DFT results

Compound; Space group; System; Method; Remark; Result
ordered Zr0.25Hf0.75O2; Pmm2, no. 25; -; DFT-HSE06; -; calculated minimum vertical band gap 6.098 eV
TiZr5N6; Pmmm, no. 47; -2% biaxial strain parallel to (001); DFT-r2SCAN; -; "longest Zr–neighbour distance in the first coordination sphere 2.305 angstrom; εzz (z normal to the (001) plane) 1.337 %"
GaIn5P6; P3m1, no. 156; +1.5% axial strain along [0001] at fixed cross-section; GFN1-xTB (tight binding); -; "strain energy 2.096 meV per atom; σ (uniaxial, tension positive) 1.752 GPa"
Ge2CO6; C222, no. 21; -; DFT (LDA); doubtful; direction-averaged hole mass mh (harmonic mean) 2.812 m₀
Nb3CN2; P-6m2, no. 187; -4.5% (0001) biaxial strain, out-of-plane dimension fixed; PET-OMat-S (machine-learned potential); -; "strain energy 110.5 meV per atom; average of the two in-plane principal stresses (tension taken as positive) -38.70 GPa"
TaSiC2; P3m1, no. 156; -; DFT-PBE; -; average DOS within approximately ±0.4 eV of the Fermi level 0.309 states/eV per atom
TiHfSr2O6; I4/m, no. 87; -1% biaxial strain parallel to (001); SevenNet-l3i5+D3(BJ) (machine-learned potential); -; "strain energy 2.405 meV per atom; average of the two in-plane principal stresses (tension taken as positive) -2.999 GPa"
Mg2CdPAs; P3m1; +2.4% biaxial strain in the (0001) plane, other dimensions held; PBE0@PBE; -; calculated minimum vertical band gap 1.391 eV
HgPt3; Pm-3m, no. 221; -0.8% biaxial strain parallel to (111); DFT (LDA); -; V/N 16 Å³/atom
NiLa2SiO6; P-1, no. 2; -; PW91; doubtful; me* 2.36 m₀
hcp Ru; P63/mmc; -1.6% biaxial strain in the (10-10) plane; PET-OMat-S (machine-learned potential); -; "strain energy 14.08 meV per atom; average of the two in-plane principal stresses (tension taken as positive) -10.71 GPa"
NbSiC2; P3m1, no. 156; -; DFT-PBE; doubtful: the average over energy may be far from the value at the Fermi level itself, and can even change the other way; average DOS within approximately ±0.4 eV of the Fermi level 0.325 states/eV per atom
Sn2Ge3Te5; Cm; +2.4% biaxial strain in the (001) plane, other dimensions held; PET-MAD-S 1.6 (machine-learned potential); -; "strain energy 8.631 meV per atom; average of the two in-plane principal stresses (tension taken as positive) 1.760 GPa"
Zr2ScKO6; P4/mmm, no. 123; -; DFT-PBE; without LO-TO splitting; highest Γ-point phonon frequency 807 1/cm
Co4PrB; P6/mmm, no. 191; -; DFT-PBE; -; ΔHf -0.2 eV/atom
InGaO3; C2/m; -; DFT-PBEsol; -; average nearest-neighbor distance at the 6-coordinate Ga site 2.045 angstrom